Calculations on LuPdGa [Pnma, #62] with the Boltzmann equation for a metal (on r²SCAN's electron-phonon coupling, with PBEsol's spin-orbit correction) yield an electronic mean free path ℓ at T = 300 K of 4.63 nm, an intrinsic (phonon-limited) resistivity ρe-ph at T = 300 K (r²SCAN plus SOC correction, if any) of 34.22 micro-ohm cm, an electrical resistivity of a square nanowire 8 nm wide at 300 K (r2SCAN, with any SOC correction) of 35.0 micro-ohm cm, a τ_Drude (300 K, r2SCAN, SOC-corrected where applicable) of 7.5 fs, a ratio of worst-direction to best-direction resistivity in r2SCAN, after any SOC correction of 2.11 and a phonon-limited resistivity at 300 K along the most conductive direction (r2SCAN, with any spin-orbit correction) of 26.41 micro-ohm cm.
With phonons alone in PBEsol, at 300 K, we obtain for Ti3Nb2Mo [P21/m, #11] an electronic mean free path ℓ at T = 300 K of 1.9 nm.